DFT results

compound	space group	system	functional	remark	hole effective mass (harmonic mean over directions) [m_e]
InGa2AlO6	R3	+1% uniaxial strain along [0001]	PBEsol	doubtful	1.429
GaInN₂	P6₃mc, no. 186	at 2 GPa	rSCAN	-	0.746